Calculated properties

## the reaction CoCp(CO)2* → Co(cyclo[CCHCHCHCH])(CO)2* + H* on Al/Co-terminated CoAl(110)
harmonic transition-state theory on optB88-vdW//rev-vdW-DF2 results
remark: the same calculation in rev-vdW-DF2 missed its lab check on barriers; it probably has a faster way to split
log10 of the reverse reaction rate per site in s⁻¹ at unit coverages and 300 °C: 6.8
log10 γ at 300 °C, γ = reaction probability per gas-surface collision: 0.0

## the reaction Ru(acac)2* + H* → Ru(acac)* + Hacac* on Ru(10-11), Hacac: acetylacetone (enol), acac: acetylacetonate
harmonic transition-state theory on r2SCAN+rVV10//rev-vdW-DF2 results
remark: the same calculation in rev-vdW-DF2 missed its lab check on barriers; close to its periodic image, so may depend on the cell's size; only an estimate, as no saddle converged
log10 of the reverse reaction rate per site in s⁻¹ at unit coverages and 300 °C: 0.0

## NH₃* + O* → NH₂* + OH* on the Si-terminated IrSi(011) surface (b < a < c)
harmonic transition-state theory on r2SCAN+rVV10//rev-vdW-DF2 results
remark: the same calculation in rev-vdW-DF2 missed its lab check on barriers; the saddle is mainly another motion than the bond's breaking
log10 of the reverse reaction rate per site in s⁻¹ at unit coverages and 300 °C: 2.0

## decomposition of Si₃H₈* into SiH₃SiH₂SiH₂* and H* over Si/Ti-terminated TiSi₂(131) in the C54 phase (lattice constants ordered a < b < c)
harmonic transition-state theory on optB88-vdW//rev-vdW-DF2 results
remark: the same calculation in rev-vdW-DF2 missed its lab check on barriers; a bond is so stretched that an adsorbate may be little more than its pieces; it probably has a faster way to split
log10 of the reverse reaction rate per site in s⁻¹ at unit coverages and 300 °C: 6.9

## reaction CNH₂* → NH₂* + C* on the Si-terminated tetragonal MoSi₂(112) surface
harmonic transition-state theory on r2SCAN+rVV10//rev-vdW-DF2 results
remark: the same calculation in rev-vdW-DF2 missed its lab check on barriers; the surface itself rearranges
log10 of the reverse reaction rate per site in s⁻¹ at unit coverages and 300 °C: -1.3

## reaction NbI₅* + SiI₃* → NbI₄* + SiI₄* on the Si-terminated NbSi₂(101̄2) surface
harmonic transition-state theory on r2SCAN+rVV10//rev-vdW-DF2 results
remark: the same calculation in rev-vdW-DF2 missed its lab check on barriers; the surface itself rearranges; close to its periodic image, so may depend on the cell's size; further bonds break past the saddle
log10 of the reverse reaction rate per site in s⁻¹ at unit coverages and 300 °C: 6.7

## reaction Mo(C6H6)(CO)3* → Mo(cyclo[CCHCHCHCHCH])(CO)3* + H* on Mo(110) precovered with 11.4 O per nm², in-plane cell area 1.75 nm²
harmonic transition-state theory on optB88-vdW//rev-vdW-DF2 results
remark: the same calculation in rev-vdW-DF2 missed its lab check on clean surfaces' barriers; the layer has a lower arrangement that the search missed; the layer rearranges into a higher form than its reference, and a lower one may exist
log10 of the reverse reaction rate per site in s⁻¹ at unit coverages and 300 °C: -2.5
log10(reaction probability per collision from the gas) at 300 °C, site blocking by the layer ignored: -7.9

## splitting of chemisorbed WO₂I into adsorbed WO₂ and an iodine adatom on Si-terminated WSi₂(112) with the tetragonal structure
harmonic transition-state theory on r2SCAN+rVV10//rev-vdW-DF2 results
remark: the same calculation in rev-vdW-DF2 missed its lab check on barriers; the surface itself rearranges
log10 of the reverse reaction rate per site in s⁻¹ at unit coverages and 300 °C: 10.9

## the reaction cyclo[CH2CH2CH2CH2CH2CH2]* → cyclo[CH2CH2CH2CH2CH2CH]* + H* on Ir(111)
harmonic transition-state theory on RPBE//rev-vdW-DF2 results
log10 of the reverse reaction rate per site in s⁻¹ at unit coverages and 300 °C: 8.7
log10 γ at 300 °C, γ = reaction probability per gas-surface collision: -12.8

## CCN(a) → CN(a) + C(a), CoSi₂(111), Si termination
harmonic transition-state theory on optB88-vdW//rev-vdW-DF2 results
remark: the same calculation in rev-vdW-DF2 missed its lab check on barriers; the surface itself rearranges
log10 of the reverse reaction rate per site in s⁻¹ at unit coverages and 300 °C: 8.4

## reaction Al(C2H5)(acac)* → Al(acac)* + C2H5* on Al-terminated θ-CuAl2(001), acac: acetylacetonate
harmonic transition-state theory on RPBE//rev-vdW-DF2 results
remark: the surface itself rearranges
log10 of the reverse reaction rate per site in s⁻¹ at unit coverages and 300 °C: 10.6

## *SiCl₄ → *SiCl₃ + *Cl over Rh(111)
harmonic transition-state theory on RPBE//rev-vdW-DF2 results
remark: the saddle is mainly another motion than the bond's breaking
log10 of the reverse reaction rate per site in s⁻¹ at unit coverages and 300 °C: -4.7
log10 γ at 300 °C, γ = reaction probability per gas-surface collision: -14.3

## elementary step CN* → C* + N* on CoSi(100) (Co/Si-terminated)
harmonic transition-state theory on rev-vdW-DF2 results
remark: this method missed its lab check on barriers; the surface itself rearranges
log10 of the reverse reaction rate per site in s⁻¹ at unit coverages and 300 °C: 2.7

## elementary step SiH₂CH₂CHCH₂* → SiHCH₂CHCH₂* + H* at the Ni/Si-terminated (111) surface of NiSi
harmonic transition-state theory on r2SCAN+rVV10//rev-vdW-DF2 results
remark: the same calculation in rev-vdW-DF2 missed its lab check on barriers; the surface itself rearranges; the barrier may be too low, as DFT didn't follow the whole path
log10 of the reverse reaction rate per site in s⁻¹ at unit coverages and 300 °C: 3.8

## SiH₃OC(CH₃)(CHC(CH₃)(O))* → acac* + SiH₃* on the Si-terminated NiSi₂(111) surface, acac: acetylacetonate
harmonic transition-state theory on optB88-vdW//rev-vdW-DF2 results
remark: the same calculation in rev-vdW-DF2 missed its lab check on barriers
log10 of the reverse reaction rate per site in s⁻¹ at unit coverages and 300 °C: 3.6
log10 γ at 300 °C, γ = reaction probability per gas-surface collision: 0.0

## the reaction Al(CH3CH(CH2)CH3)2Cl* → Al(CH3CH(CH2)CH3)2* + Cl* on Al/Rh-terminated RhAl(110)
harmonic transition-state theory on r2SCAN+rVV10//rev-vdW-DF2 results
remark: the same calculation in rev-vdW-DF2 missed its lab check on barriers
log10 of the reverse reaction rate per site in s⁻¹ at unit coverages and 300 °C: 9.5
log10 γ at 300 °C, γ = reaction probability per gas-surface collision: 0.0